r2SCAN+rVV10 gives Pb3CdSe4 (R-3m) an electron mass (in the ab plane) of 0.26 m_e and an electron mass (along c) of 0.18 m_e.
r2SCAN+rVV10 gives Cs2ReO2S2 (C2/c) an electron mass (at 3° from [10−1]) of 9.1 m_e, an electron mass (along b) of 11 m_e and an electron mass (at 10° from [101]) of 45 m_e.
r2SCAN+rVV10 gives ordered RbI0.375Br0.125Cl0.5 (R-3m) an electron mass (in the ab plane) of 0.41 m_e and an electron mass (along c) of 0.38 m_e.
r2SCAN+rVV10 predicts that C8H12N2O6 (P2_1/c) has an electron mass (along b) of 2.9 m_e.
r2SCAN+rVV10 predicts that BiCdO2Br (P2_1/m) has an electron mass (along a) of 0.39 m_e, an electron mass (normal to the ab plane) of 0.54 m_e and an electron mass (along b) of 0.90 m_e.
r2SCAN+rVV10 predicts that C16H8F4N2S2 (P2_1/c) has an electron mass (along a) of 2.0 m_e and an electron mass (along b) of 9.4 m_e.
r2SCAN+rVV10 predicts that Tl3OBr (P6_3/mmc) has an electron mass (in the ab plane) of 0.20 m_e and an electron mass (along c) of 2.1 m_e.
r2SCAN+rVV10 gives AgAlBr2Cl2 (P1) an electron mass (at 19° from [111]) of 0.40 m_e, an electron mass (at 18° from a) of 0.41 m_e and an electron mass (at 11° from [1−11]) of 0.42 m_e.
r²SCAN gives CaLaPuN3 (P21/m) an electron mass (along c) of 0.71 m_e, an electron mass (along a) of 1.4 m_e and an electron mass (along b) of 1.4 m_e.
r²SCAN predicts that Na2Zn3Cl8 (R-3m) has an electron mass (in the ab plane) of 0.39 m_e and an electron mass (along c) of 0.49 m_e.
r2SCAN+rVV10 gives K2PbZrTe4 (P2/m) an electron mass (along b) of 0.22 m_e, an electron mass (along [101]) of 1.4 m_e and an electron mass (at 5° from [10−1]) of 25 m_e.
r2SCAN+rVV10 gives C22H16N2O14 (P-1) an electron mass (at 9° from c) of 17 m_e.